First-principles data

Q: What does r²SCAN+rVV10 give for trigonal cesium magnesium indium chloride (CsMgInCl6) in P312?
A: The mean Bader charge on cesium atoms is 0.90 e, the mean Bader charge on magnesium atoms is 1.74 e, the mean Bader charge on indium atoms is 1.76 e and the mean Bader charge on chlorine atoms is -0.73 e.

Task: estimate the r2SCAN meta-GGA result for Ta5NbC4 in C2/m.
Answer: mean Bader charge on tantalum atoms 1.23 e, mean Bader charge on niobium atoms 1.82 e and mean Bader charge on carbon atoms -1.99 e

Q: What does r2SCAN meta-GGA give for Ni2Pt6Al in P42/mnm?
A: The mean Bader charge on nickel atoms is 0.43 e, the mean Bader charge on platinum atoms is -0.52 e and the mean Bader charge on aluminum atoms is 2.27 e.

Q: What does r2SCAN meta-GGA give for tetragonal YScPdAg intermetallic in P4mm?
A: The mean Bader charge on yttrium atoms is 1.60 e, the mean Bader charge on scandium atoms is 1.57 e, the mean Bader charge on palladium atoms is -1.75 e and the mean Bader charge on silver atoms is -1.42 e.

Task: estimate the r²SCAN+rVV10 result for tetragonal Ag3Se4Si in I-42m.
Answer: mean Bader charge on silver atoms 0.36 e, mean Bader charge on silicon atoms 2.20 e and mean Bader charge on selenium atoms -0.82 e

Q: What does r2SCAN meta-GGA give for orthorhombic MgPt2In2 intermetallic in Pmmn?
A: The mean Bader charge on magnesium atoms is 1.62 e, the mean Bader charge on platinum atoms is -1.46 e and the mean Bader charge on indium atoms is 0.65 e.

Q: What does r2SCAN meta-GGA give for orthorhombic niobium tungsten boride (Nb3W2B6) in Cmmm?
A: The mean Bader charge on niobium atoms is 1.30 e, the mean Bader charge on tungsten atoms is 0.63 e and the mean Bader charge on boron atoms is -0.86 e.

Q: What does r2SCAN meta-GGA give for tetragonal titanium tin oxide (TiSn2O6) in P4_2/mnm?
A: The mean Bader charge on titanium atoms is 2.41 e, the mean Bader charge on tin atoms is 2.62 e and the mean Bader charge on oxygen atoms is -1.27 e.